Calculated properties

cubic In₂ZnSe₄ in Fd-3m by r2SCAN+D3(BJ) (remark: doubtful: it includes the strain energy of another functional's geometry) → E − E(I-4) 30.62 meV atom⁻¹
rhombohedral Ga₂ZnS₄ in R-3m by rev-vdW-DF2 → E − E(I-4) 83.82 meV atom⁻¹
tetragonal SnZnLi₂S₄ in I-42m by DFT-PBE → E − E(I-4) 10.27 meV atom⁻¹
AlPO4 in P21 by DFT-PBEsol (remark: doubtful: it includes the strain energy of another functional's geometry) → E − E(I-4) 3.05 meV atom⁻¹
orthorhombic SnZnCu₂S₄ in Pmn2₁ by PET-OMat-S+D3(BJ) (machine-learned potential) → E − E(I-4) 7.05 meV atom⁻¹